ScHfN2 [P4/mmm], (110) surface, 4.5 Å film
functional: HSE
work function φ: 2.14 eV

HfZrS2Te2 [C2/m], sheet, 3 layers
functional: DFT-LDA
work function φ: 5.30 eV

NbW [Fd-3m], (111) surface, 7.4 Å film
functional: HISS
work function φ: 3.43 eV

(101̄1) Mo₆V surface [No. 166], 3.7 Å film
functional: HSE
work function φ: 3.95 eV